First-principles data

crystal	symmetry	method	CBM effective mass [m_0]
Al3TaO7	C2221	DFT (PBEsol)	0.76